{"formula": "BaSrZr2O6", "sg": "P4/mmm", "case": "+1.5% biaxial strain in the (001) plane", "xc": "PBE0@PBE", "computed Eg^dir [eV]": 5.996}
{"formula": "W2MoO9", "sg": "Cmmm, No. 65", "case": "(001)-plane biaxial strain: +1.2%", "xc": "DFT-PBEsol", "first-shell Mo bond distance (max.) [Å]": 1.916, "(001) out-of-plane strain [%]": -0.134}
{"formula": "CoAl4", "sg": "R-3m, No. 166", "xc": "SevenNet-0 (machine-learned potential)", "bulk elastic modulus [GPa]": 100}
{"formula": "W3GeSi5", "sg": "Fmm2, No. 42", "case": "at 4 GPa", "xc": "DFT-r2SCAN", "lattice constant a [Å]": 4.545, "cell parameter along the b axis [Å]": 13.63, "unit cell dimension c [Å]": 7.824, "density ρ [g/cm3]": 10.47, "average nearest-neighbor distance [Å]": 2.579, "shortest bond length from Si to its first coordination sphere [Å]": 2.568}
{"formula": "KGaF4", "sg": "I-4m2, No. 119", "xc": "PET-MAD-S 1.6+D3(BJ) (machine-learned potential)", "C44 [GPa]": 17.95}
{"formula": "Fe2CoNiB4", "sg": "Pm, No. 6", "case": "(001)-plane biaxial strain: +2%", "xc": "PET-OMat-S (machine-learned potential)", "strain energy per atom [meV per atom]": 7.974, "mean in-plane stress σ∥ (positive = tensile) [GPa]": 7.966}
{"formula": "Pb2SnS2Te", "sg": "Immm, No. 71", "case": "(001)-plane biaxial strain: -1.5%", "xc": "DFT (LDA)", "computed bandgap [eV]": 0.00}
{"formula": "LaTiO2S", "sg": "P4/mmm", "xc": "LAK", "average DOS within approximately ±0.2 eV of the Fermi level [states/eV per atom]": 0.379}